At the PBE0-D3(BJ)//ωB97X-D3(BJ) level, the gas-phase dissociation RhF → Rh + F (remark: not checked against measurements; a ground state's spin is unsure; an atom's spin-orbit lowering may be too small) shows a ΔE_diss(0 K) of 3.85 eV.
At the ωB97M-V//ωB97X-D3(BJ) level, GeCl(NH2)3(g) dissociating to GeCl(NH2)2(g) and NH2(g) (remark: not checked against measurements) shows a ΔE_diss(0 K) of 3.69 eV.
According to PBE0-D3(BJ)//ωB97X-D3(BJ), the gas-phase dissociation GaMe2(NHtBu) → GaMe2 + NHtBu (remark: not checked against measurements) has a ΔE_diss(0 K) of 3.55 eV.
According to ωB97M-V//ωB97X-D3(BJ), the dissociation of GeF2Cl into GeFCl and F in the gas phase (remark: not checked against measurements) has a ΔE_diss(0 K) of 2.97 eV.
According to B2GP-PLYP-D3(BJ)//ωB97X-D3(BJ), the gas-phase dissociation SiMe(OEt) → Si(OEt) + CH3 (remark: not checked against measurements) has a ΔE_diss(0 K) of 3.05 eV.
According to ωB97M-V//ωB97X-D3(BJ), B(OH)2(g) dissociating to B(OH)(g) and OH(g) (remark: not checked against measurements) has a ΔE_diss(0 K) of 4.07 eV.
At the B2GP-PLYP-D3(BJ)//ωB97X-D3(BJ) level, the gas-phase dissociation SnH(NMe2)2 → SnH(NMe2) + NMe2 (remark: not checked against measurements) shows a ΔE_diss(0 K) of 0.97 eV.
At the B2GP-PLYP-D3(BJ)//ωB97X-D3(BJ) level, the gas-phase dissociation NiCpH → NiH + Cp (remark: not checked against measurements; spin-contaminated) shows a ΔE_diss(0 K) of 3.13 eV.
At the r²SCAN-D4//ωB97X-D3(BJ) level, the gas-phase dissociation ZnH(NMe2) → ZnH + NMe2 (remark: not checked against measurements) shows a ΔE_diss(0 K) of 2.74 eV.
According to PBE0-D3(BJ)//ωB97X-D3(BJ), the gas-phase dissociation SbMe2 → SbMe + CH3 (remark: not checked against measurements) has a ΔE_diss(0 K) of 2.26 eV.
According to CCSD(T)//ωB97X-D3(BJ), the gas-phase dissociation GeH(vinyl) → Ge(vinyl) + H (remark: not checked against measurements) has a ΔE_diss(0 K) of 2.96 eV.
According to PBE0-D3(BJ)//ωB97X-D3(BJ), the gas-phase dissociation LaCl3(SMe2) → LaCl3 + Me2S (remark: not checked against measurements) has a ΔE_diss(0 K) of 1.11 eV.